Simulation summary

SnWS2Se2 (C2/m)
functional: HSE06
near-Fermi-level density of states (DOS, window half-width ≈ 0.2 eV): 0.293 states/eV per atom

Sc3GeN (Pm-3m), at 3 GPa
functional: WC
near-Fermi-level density of states (DOS, window half-width ≈ 0.2 eV): 0.572 states/eV per atom